First-principles data

[r2SCAN+rVV10] orthorhombic Cu4AlP2 (Amm2, #38): E_form = -0.2 eV/atom